Calculated properties

DFT (r2SCAN) predicts that interstitial magnesium (Mgᵢ) diffusion in polar orthorhombic hafnium oxide (q = +2) (remark: this method missed its lab check) has a migration barrier along [0 0 1] of 2.31 eV.

DFT (r2SCAN) predicts that the (10-11) surface of NiNb3Se6 (space group P6322) (ending in Se over Nb, Se, Se, Nb, Se and Ni) has an electron work function of 4.60 eV.

hybrid DFT (HSE06) gives the (001) surface of Ba2Sb3 (space group P21/c) (ending in half a plane of Ba over half a plane of Ba and Sb, from the bulk band edges) an E_vac − E_VBM of 2.31 eV.

DFT (r2SCAN) predicts that a (0 4 1) slab of Tm₂ReB₆ (space group Pbam, orthorhombic) (B termination above 2 B) has a surface energy γ of 2.46 J m-2.